compound & symmetry & case & method & remark & result \\
\hline
hydroxylated monoclinic HfO2(001), with 7.6 bridging OH per nm² & - & band of the O-H stretch of OH bonded to two Hf and Mo (one mode per cell) at the reacting site before the step O-H* + O-MoO2Cl* → (O)2MoO2* + HCl (earlier: MoO2Cl2 binds at O-H and loses Cl as HCl), 1.1 nm² cell & r2SCAN+rVV10 & such values missed their lab check in r2SCAN+rVV10 & ω_harm 3743 1/cm; Morse-estimated fundamental ν_01 3554 1/cm; harmonic frequency with H replaced by D 2725 1/cm \\
3C-SiC & F-43m & Ga on C's site, charge +1, 2 unpaired electrons & PBEsol & rough, as its electronic state depends on the k-points; sensitive to a small gap between the defect's levels & k_stretch(Ga–Si) for the 4 nearest Si atoms 11.7 eV/Å² \\